DFT results

Calculations on La on Zr's site in monoclinic ZrO2 (P21/c) (charge +1, spin 1, about C1 symmetry, nucleus: Zr with 7 O at 2.05 to 2.21 Å, 2.05 Å from the atom with the most spin) with HSE (remark: a lower, rearranged state exists; the isotropic part is numerically unsure by about 3 MHz; the isotropic part lacks core polarization) yield a principal ⁹¹Zr hyperfine value (smallest in size) of 6.16 MHz, a principal ⁹¹Zr hyperfine value (middle in size) of 7.21 MHz and a principal ⁹¹Zr hyperfine value (largest in size) of 7.31 MHz.